Computed values

formula & symmetry & case & theory & tensile surface stress averaged over directions [N/m] \\
\hline
MgV4O10·4H2O(100) & P-1 & O termination above H & r2SCAN+U & 0.3 \\
Sc5Ge4(100) & Pnma & Ge termination above 2 Sc and 2 Sc & DFT-r2SCAN & 1.3 \\
C6H18MnN4Se3Sn(001) & P-1 & H termination above 2 H & r2SCAN+rVV10 & 0.0 \\
BaSi2O2N2 & Pbcn & (110) surface, ending in SiN over O & DFT-r2SCAN & -0.4 \\
HoPt2Si & Pnma & (101) surface, ending in Ho over Ho and Pt2Si & DFT-r2SCAN & 0.7 \\
Ta4SiC2 & Cmcm & (001) surface, ending in half a plane of TaSi over Ta & DFT-r2SCAN & 2.8 \\
CsNa2BO3(011) & Pmmn & CsNa termination above O & DFT-r2SCAN & 0.4 \\
Sr2FeUO6(001) & P21/c & half a layer of Sr2O2 termination above 2 O & r2SCAN+U & 1.3 \\
A15 Nb3Pt(111) & - & half a layer of Pt termination above 3 Nb & DFT-r2SCAN & 2.1 \\
NiCoAsO6 & P-31c & (2-1-12) surface, ending in half a plane of NiO2 over 2 O & DFT-r2SCAN & 0.4 \\
Y5PtBi2(100) & Pnma & Y termination above Y and 2 Bi & r2SCAN+rVV10 & 0.2 \\
C15 CaAl2 & Fd-3m & (100) surface, ending in half a plane of Al over Ca & DFT-r2SCAN & 1.1 \\
CuZn2GaTe4(101) & I-42m & half a layer of Cu termination above Te & r2SCAN+rVV10 & 0.0 \\
Mg3Mo2Al18(110) & Fd-3m & half a layer of Al termination above half a layer of MgMo, 2 Al, 2 Al, half a layer of Al and Mg2MoAl4 & DFT-r2SCAN & 2.0 \\
LaSe2(001) & P21/c & LaSe2 termination above LaSe2, LaSe2, LaSe2 and LaSe & r2SCAN+rVV10 & 0.0 \\
Ni2Si3 & P63/mmc & (0001) surface, ending in Si over Ni & DFT-r2SCAN & -0.2 \\